First-principles data

compound	symmetry	system	functional	remark	result
orthorhombic Cs4Sn3S3	Fmm2, no. 42	-	r2SCAN	-	crystallographic density Dx 3.944 g/cm^3; average nearest-neighbour interatomic distance 2.960 Å; a-axis lattice constant 9.969 Å; b-axis length 10.00 Å; lattice parameter c 16.62 Å; average distance from the Sn site to the atoms in its nearest-neighbour shell 2.688 Å
monoclinic Mg2CdIn2SiO8	Cm, no. 8	+1.6% biaxial strain in (001), no Poisson relaxation	r2SCAN	-	average electron effective mass 0.29 mₑ
monoclinic ordered Al0.5In1.5O3	Cm, no. 8	-	PBE0@PBE	-	calculated energy gap 3.3 eV
tetragonal Sr2TiRuO6	I4/m, no. 87	(100)-plane biaxial strain: -3.6%	PBE	doubtful	DOS within ~0.2 eV of EF 0.266 states/eV per atom; energy relative to the unstrained structure 35.36 meV/atom
hexagonal Ta4Ru2C3N3	P-62m, no. 189	(10-10)-plane biaxial strain: +3%	PET-OMAD-S (machine-learned potential)	-	V/N 11 Å3/atom
tetragonal Sn2CO2	I-4m2, no. 119	6 GPa	GW (G0W0@PBE)	-	calculated minimum direct band gap 1.021 eV
orthorhombic Al2B2N3P	Amm2, no. 38	-	HSE06@PBE	doubtful: the step to a band edge, which was taken from another method's bands, may not hold here	calculated energy gap 1.1 eV
Si4C3Ge	Cm	-4.5% uniaxial strain along [100]	PBEsol	-	DOS within ~0.2 eV of EF 0.119 states/eV per atom; uniaxial stress σ (positive in tension) -12.50 GPa